Calculated properties

formula & theory & remark & shortest distance to an Ti atom at the most stable adsorption site [angstrom] & adatom height at the lowest-energy site, relative to the outermost atom of the clean surface [angstrom] & magnitude of the adatom's Hirshfeld magnetic moment (spin only) at the lowest-energy site [Bohr magnetons] \\
\hline
a single Au adatom on Ti(0001) under 3% of biaxial compression & DFT (PBEsol) & the program warned about an electronic state; the clean slab's structure differs between functionals & 2.58 & 1.54 & 0.00 \\